At the hybrid DFT (HSE06) level, carbon on the oxygen site paired with lanthanum on the zirconium site in hafnium zirconate [Pc, monoclinic] (chemically ordered alloy, most stable configuration at every charge state) (remark: its two charges lie on unlike sites or axes; not checked against measurements) shows a (0/+1) defect level above the top of the valence band of 3.19 eV, a pressure coefficient of the (+1/0) transition level relative to the valence band maximum of -8 meV/GPa and a ∂(E_CBM − ε(+1/0))/∂P of 19 meV/GPa.
At the HSE06 on r²SCAN geometries level, an O atom (bonded to 2 In and 1 Zn; 3.44 Å from the defect) at interstitial H (charge +1; as a hydroxyl; nearest metals Ga at 2.4 Å, In at 2.6 Å, In at 2.7 Å, Zn at 2.8 Å and In at 3.0 Å) in amorphous In-Ga-Zn-O (In:Ga:Zn = 3:1:1) (remark: such values missed their lab check; a learned potential made the glass) shows a C_Q (e²qQ/h) of ¹⁷O of 5.77 MHz.
According to DD-PBE0 on HSE06 geometries, aluminum on the silicon site paired with antisite oxygen on the nitrogen sublattice in sinoite (disilicon dinitride oxide) (charge -1, spin 1/2, about C1 symmetry, nucleus: O with 2 Si at 1.62 to 1.63 Å, 3.54 Å from the atom with the most spin) (remark: this charge is never the stable one) has a ¹⁷O A_iso of -7.11 MHz, an anisotropic ¹⁷O hyperfine coupling constant b (A∥ = a + 2b) of -1.38 MHz, a quadrupolar coupling constant χ of oxygen-17 of -5.49 MHz and an integrated spin magnetization in the atom's Voronoi volume of 0.037 electrons.
According to RPBE on rescaled rev-vdW-DF2 geometries, an interstitial H atom just below the stepped (321) surface of molybdenum (1.8 hydrogen atoms per nm², in the most stable of the sites lying 2.15 to 4.3 Å under the surface) has an incorporation energy of H with μ_H = ½ E(H2) (gas-phase molecule, negative if exothermic) of 0.66 eV.
At the DFT (PBEsol) level, wurtzite MgO with 6 Be for Mg in 16 formula units (one quasi-random cell, stress-free) (remark: not checked against measurements; the rock-salt cell is probably only metastable; the rock-salt cell is far from its ideal form; the wurtzite cell's phonons weren't tested) shows a ΔE vs. the rock-salt structure of -57.2 meV per formula unit.
According to r²SCAN+rVV10, an O atom (in CH3O3S; bonded to S; accepting an H bond from O) of reacted MeSO3H (split into CH3O3S (on Ti) and H (on O)) on anatase TiO2(001) hydroxylated to 4.7 terminal OH groups/nm² (at a coverage of 0.78/nm²) (remark: the real surface's full reconstruction is left out; other products may be lower) has an O–S bond length of 1.45 Å, a H-to-acceptor distance in the hydrogen bond received from oxygen of 1.63 Å and a height relative to the topmost heavy atom of the surface before adsorption of 1.5 Å.
At the r²SCAN ΔSCF level, an O atom (neighbours Ga at 1.88 Å (which has 3 O), Zn at 1.93 Å (4 O), Zn at 1.95 Å (4 O), In at 2.29 Å (6 O); 2.81 Å from the defect) at an O vacancy holding two H (charge 0; as two H on metals; the missing O was bonded to 1 In and 2 Ga; nearest metals Ga at 2.1 Å, In at 2.1 Å, Ga at 2.4 Å, Ga at 3.2 Å and In at 3.7 Å) in amorphous In-Ga-Zn-O (In:Ga:Zn = 3:2:1) (remark: not checked against measurements; a learned potential made the glass) shows an O 1s XPS binding energy shift vs. the mean over O atoms in the defect-free film of 0.12 eV.
According to LAK on r²SCAN geometries, an O atom (bonded to 2 Ga and 2 Zn; 2.69 Å from the defect) at an O vacancy holding one H (charge -1; as H on metal; the missing O was bonded to 1 In, 1 Ga and 2 Zn; nearest metals Zn at 1.9 Å, Zn at 2.0 Å, Ga at 2.2 Å, In at 2.2 Å and Ga at 3.4 Å) in amorphous In-Ga-Zn-O (In:Ga:Zn = 1:4:1) (remark: such values missed their lab check; a learned potential made the glass; metals trap two of the electrons, and in HSE06 such forms are almost never as stable as charge +1; includes a lasting rearrangement of the glass; the sign means little, as η is near 1) has a C_Q (e²qQ/h) of ¹⁷O of 3.37 MHz.
At the r²SCAN on HSE06 geometries level, Ga on Al's site next to Y on Al's site in alpha-Al2O3 [R-3c] (charge +1, spin 1/2, about C1 symmetry, nucleus: Y with 8 O at 2.07 to 3.07 Å, part of the defect, 4.24 Å from the atom with the most spin) shows an integrated spin magnetization in the atom's Voronoi volume of 0.006 electrons.
At the DFT (LDA) level, polar orthorhombic (Pca21) ZrO2 with Sn on 6.25% of the cation sites (clamped to the polar phase's (111) plane at -2% biaxial strain, in its own lowest orientation, one quasi-random Zr30Sn2O64 cell) (remark: not checked against measurements) shows an energy difference from the polar Pca2_1 film, E − E_film(Pca2_1) of -0.4 meV per formula unit.
At the HSE06-D3(BJ) on r²SCAN+rVV10 geometries level, an antiparallel two-layer stack with PtSe2 below, MgCl2 above and atomic planes ordered AbC BaC from the bottom up (registry given bottom first, anions in caps, strained to a shared lattice constant a) (remark: not checked against measurements; sensitive to the layer spacing, which this method didn't relax) shows a stacking energy ΔE_stack relative to the AbC AcB registry of -0.28 meV per unit cell.
At the DFT (r2SCAN) level, V_O + 2H near the Al2O3/4H-SiC(0001) interface (0.8 Å into the amorphous Al2O3 from interface 1, the Si face (0001) of 4H-SiC against Al2O3) (remark: one site in one model; includes a wider rearrangement of the stack; not checked against measurements) shows a ΔE_pass (molecular H2 reference, E_F at 4H-SiC midgap, negative if exothermic) of -0.07 eV.
According to rev-vdW-DF2, Rh(CH2CHCH2)3 on the (111) surface of rhodium precovered with 7.6 CO species per nm² (simulation cell of 1.57 nm² in the surface plane) (remark: this method missed its lab check on clean surfaces; an adsorbed state may be short-lived) has an energy of adsorption (negative = exothermic) of -1.99 eV.
According to PW6B95-D3(BJ)//ωB97X-D3(BJ), the gas-phase protolysis AlH(CH3)2 + (CH3)3CNH2 → Al((CH3)3CNH)(CH3)2 + H2 (remark: the same calculation in ωB97M-V missed its lab check on activation energies) has a singlet TS enthalpy relative to isolated reactants (T = 298 K) of -2.2 kJ/mol.
At the LAK with a full core hole on r²SCAN geometries level, an O atom (neighbours Ga at 1.90 Å (which has 4 O), Zn at 2.07 Å (4 O), Zn at 2.19 Å (4 O), In at 2.28 Å (5 O)) in amorphous In-Ga-Zn-O (In:Ga:Zn = 5:1:6) (pristine, quenched model 5, 1 eV broadening, energies calibrated against the measured ZnO peak) (remark: not checked against measurements; a learned potential made the glass) shows an O K-edge XAS peak cross-section (1st of 3 peaks) of 0.87 Mb, a σ_peak (O K-edge, 2nd of 3 peaks) of 0.96 Mb and a photoabsorption cross-section σ at the 3rd of 3 O K-edge peaks of 0.39 Mb.
According to HSE06 on r²SCAN+rVV10 geometries, HfO2 in space group Pca2₁ (No. 29) (in-plane lattice fixed to the polar phase's (101) plane at +3% biaxial strain, most stable orientation of this phase) (remark: not checked against measurements) has an energy of the highest filled state with respect to the polar Pca2_1 film's, with the anions as the alignment reference of 0.00 eV and an E_CBM − E_CBM(polar Pca21 film), aligned at the anions of 0.00 eV.
At the harmonic transition-state theory on r²SCAN+rVV10//rev-vdW-DF2 level, CH3C(CH2)CH3* → CH3C(CH2)CH2* + H* on the Al-terminated NiAl(100) surface (remark: the same calculation in rev-vdW-DF2 missed its lab check on barriers) shows a decadic logarithm of the forward rate coefficient in s⁻¹ at 200 °C of 2.3, a decadic logarithm of the forward rate coefficient in s⁻¹ at 300 °C of 4.0, a decadic logarithm of the forward rate coefficient in s⁻¹ at 400 °C of 5.3, a log10 of the reverse rate constant in s⁻¹ at 300 °C, per site at unit coverages of 0.0 and a log10 of the reactive uptake coefficient per gas-surface collision at T = 300 °C of 0.0.
According to RPBE//rev-vdW-DF2, the reaction Ru(CH2CHCH2)2(cod)* → Ru(cyclo[CCH2CH2CHCHCH2CH2CH])(CH2CHCH2)2* + H* on Ru(0001) precovered with 7.5 O per nm² (1.59 nm² cell, cod: 1,5-cyclooctadiene) (remark: the barrier may be too high, as the path starts above the reactants' lowest state; the reactant is unbound in this method, so this means little) has a transition-state energy relative to the adsorbed reactant of 1.96 eV.
At the r²SCAN with a full core hole level, an O atom (neighbours Ga at 1.84 Å (which has 4 O), Ga at 1.90 Å (4 O), Ga at 1.90 Å (5 O)) in a-GaZnO (Ga:Zn = 2:1) (pristine, quenched model 7, 1 eV broadening, energies calibrated against the measured ZnO peak) (remark: such values missed their lab check; a learned potential made the glass) shows an O K-edge absorption onset at a cross section of 0.25 Mb of 532.85 eV, a center of mass of the O K-edge XAS spectrum between 528 and 548 eV of 539.16 eV, a position of the 1st of 4 absorption peaks at the O K edge of 534.4 eV, an absorption peak position E_peak at the O K edge (peak 2 of 4) of 535.8 eV, a position of the 3rd of 4 oxygen K-edge X-ray absorption peaks of 541.3 eV and an energy of the 4th of 4 peaks in the oxygen K-edge X-ray absorption spectrum of 544.3 eV.
At the HSE06-D3(BJ)//r²SCAN+rVV10 with a ωB97M-V cluster correction level, the etch step (*O)2SiF2 + HF(g) + MeOH(g) → (*O)SiF3 + *OH + CH3OH(g) (HF breaking the Si-O back bond, with MeOH as the proton's relay; once the site has reacted with 1 HF) on noncrystalline SiO2 surface with 4.1 OH per 100 Å² (at the Si atom initially bonded to two F (1.57, 1.58 Å) and two O (1.60, 1.61 Å), 1.61 Å bond cleaved, 1.45 nm² surface cell) (remark: r2SCAN+rVV10 missed its lab check on barriers; a higher saddle may lie on the way; one patch of a glass that a learned potential made; one site of one small amorphous model; the surface is metastable, as it has a lower form) shows a ΔE‡_rev (adsorbed products → TS) of 0.25 eV.
At the r²SCAN with HSE06 band edges level, Co on Ta's site in B-Ta2O5 [C2/c] (remark: less sure for a partly filled d or f shell; an unsure finite-size correction; the host's gap is unsure; this method missed its lab check) shows a (+3/+5) defect level above the top of the valence band of 0.83 eV and a (+3/+5) defect level below the bottom of the conduction band of 3.91 eV.
According to r²SCAN+rVV10, the reaction Mg-O + HCl → Mg-Cl + H-O of one molecule with one Mg-O bond in amorphous phase of MgSiO3 (at a representative 2.1 Å Mg–O bond, with the attacked Mg coordinated by 5 O, and the leaving O by 1 Si and 3 Mg at 89°, 94° and 141° to that bond) (remark: a learned potential made the glass) has a theoretical zone-center band gap of the bare supercell before adding the molecule of 4.24 eV.
According to PBEsol on HSE06 geometries, Mn on B's site in BN [F-43m] (charge +2, spin 1, about Td symmetry, nucleus: B with 4 N at 1.56 to 1.58 Å, 4.44 Å from the atom with the most spin, mean of 12 alike) has an a_iso(¹¹B) of 0.04 MHz, an A_dip(¹¹B) (A∥ = A_iso + 2A_dip) of 0.28 MHz, a C_Q(¹¹B) of 0.29 MHz and an integrated spin magnetization in the atom's Voronoi volume of 0.000 electrons.
According to rev-vdW-DF2, SiH3CH3/Si-terminated NbSi2(10-12) with an Br precoverage of 6.5 nm⁻² (simulation cell of 1.53 nm² in the surface plane) (remark: this method missed its lab check on clean surfaces; the surface itself rearranges; an adsorbed state may be short-lived) has an energy of adsorption (negative = exothermic) of -0.28 eV.
According to optB88-vdW//rev-vdW-DF2, CH3CH(CH3)NCHCH3 on the Al/Cu-terminated η2-CuAl(001) surface, with a the longest and b the shortest cell axis (remark: the same calculation in rev-vdW-DF2 missed its lab check on binding energies) has a Gibbs adsorption energy within the harmonic approximation at 200 °C and 10 Pa of -0.46 eV, a Gibbs adsorption energy within the harmonic approximation at 300 °C and 10 Pa of -0.17 eV and a Gibbs adsorption energy within the harmonic approximation at 400 °C and 10 Pa of 0.13 eV.
At the RPBE//rev-vdW-DF2 level, SiH3CH3* → CH3* + SiH3* on the Ni/Si-terminated NiSi(010) surface (b < a < c) (remark: not checked against measurements; a pose with a barely broken bond is lower) shows an energy change of the surface reaction, each species adsorbed on its own of -0.38 eV.
At the LAK on r²SCAN geometries level, O-doped GaAlAs2 (P-4m2, 3.12% of As sites substituted, 6.8×10²⁰ cm⁻³) (ordered alloy, periodic neutral dopants, undoped r2SCAN lattice, site symmetry m, no SOC) (remark: not checked against measurements; another form is close in energy, and other methods may prefer it) shows a theoretical mean in-gap impurity-band position ⟨E_IB⟩ − E_VBM (majority spin) of 0.92 eV, a theoretical E_min − E_VBM for the majority-spin impurity band in the gap of 0.67 eV, a theoretical upper edge of the majority-spin impurity band in the gap, measured from the valence band maximum of 0.98 eV, an occupation of the spin-up (majority) impurity band in the bandgap of 100 %, a fraction of the majority-spin in-gap impurity band localized on O of 8 % and a weight on the first coordination shell of O of the majority-spin impurity band (IB) within the bandgap of 43 %.
At the CCSD(T)//ωB97X-D3(BJ) level, the gas-phase dissociation OsCp2 → OsCp + Cp (remark: not checked against measurements; a structure keeps a stray imaginary mode) shows a bond dissociation energy D_0 of 6.68 eV.
At the transition-state theory on r²SCAN+rVV10 level, the reaction Ge-Se + H2O → Ge-OH + H-Se of one molecule with one Ge-Se bond in amorphous phase of GeSe (for a single 2.43 Å bond selected for its low transition-state energy, attacked Ge coordinated by 2 Se and 2 Ge, leaving Se by 2 Ge, Ge–Se–Ge angle 94°) (remark: not checked against measurements; a learned potential made the glass; may be several orders of magnitude too high; the highest of 2 saddles; no tunnelling or back reaction) shows a log10 rate coefficient (s⁻¹, molecule already at the bond, 25 °C) of 2.7 and a log10 of the reaction rate per bond in s⁻¹ at 25 °C, in equilibrium with the gas at 1 bar of -1.3.
At the hybrid DFT (HSE06) level, a Ga vacancy near the interface of an Al2O3 layer on a GaN(0001) substrate (0.8 Å into the GaN from its (0001) gallium-face interface with Al2O3 (interface 1)) (remark: one site in one model; the defect moves or rebonds away from this site; includes a wider rearrangement of the stack; this method missed its lab check) shows an energy of the +4/+3 transition level relative to the valence-band edge of GaN of 0.22 eV, an energy of the +3/+2 transition level relative to the valence-band edge of GaN of 1.57 eV, an energy of the +2/-1 transition level relative to the valence-band edge of GaN of 1.67 eV and an energy of the +2/-2 transition level relative to the valence-band edge of GaN of 1.67 eV.
At the hybrid DFT (HSE06) level, Nb on Si's site in beta-Si3N4 [P63/m] (charge 0, spin 1/2, about Cs symmetry, nucleus: Nb with 5 N at 1.94 to 2.76 Å, part of the defect and with the most spin) (remark: transition-metal guests' couplings missed their lab check; much of the isotropic part may be the PAW potential's error; the PAW potential put a test molecule's isotropic part far off; the orbital term is left out, and may be large) shows a ⁹³Nb isotropic hyperfine coupling constant of -177 MHz.
At the PBEsol ΔSCF on r²SCAN+rVV10 geometries level, a Mo atom (bonded to 6 C) of intact adsorbed Mo(CO)6 on pristine (001) facet of C54-type TiSi2 (at a coverage of 0.64/nm²) (remark: not checked against measurements; the thin slab distorts; the surface is metastable, as it has a lower form; at best metastable, as a reacted form is lower; less sure for a transition metal in a compound) shows a vacuum-referenced Mo 3d5/2 binding-energy shift from Mo bonded to 6 C in gas-phase molybdenum hexacarbonyl (using the adsorbate-free surface's work function) of -3.00 eV.